{"compound": "Sr-doped tetragonal (P42/nmc) Hf0.5Zr0.5O2 with Sr on 6.25% of cation sites and compensating vacancies on 3.12% of O sites", "system": "coherent with the (001) plane of the polar phase at 0% biaxial strain, in its own most stable orientation, one SQS supercell (Hf15Zr15Sr2O62)", "method": "DFT-LDA", "remark": "not checked against measurements; the tetragonal cell is distorted, and is tetragonal only on average", "calculated VBM–CBM gap (counting any defect levels) [eV]": 3.9}
{"compound": "orthorhombic Sc2Os5B4 (scandium osmium boride)", "space_group": "Pbam", "system": "geometry optimized at the r²SCAN level, axis convention c < a < b", "method": "PBEsol + Boltzmann transport with a constant mean free path", "remark": "the same calculation in r2SCAN missed its lab check; so anisotropic that a polycrystal's value can lie far from the mean", "low-field ordinary Hall constant at 295 K for a field applied along the a direction (positive if hole-like) [×10⁻¹⁰ m³/C]": 5.78, "295 K ordinary Hall coeff. (low field, B along b, − for electrons, + for holes) [×10⁻¹⁰ m³/C]": -26.3, "ordinary Hall resistivity per unit field ρ_H/B at 295 K for weak B along c (negative for electron-like conduction) [×10⁻¹⁰ m³/C]": -9.02, "orientationally averaged weak-field ordinary Hall coefficient at 295 K [×10⁻¹⁰ m³/C]": -9.83}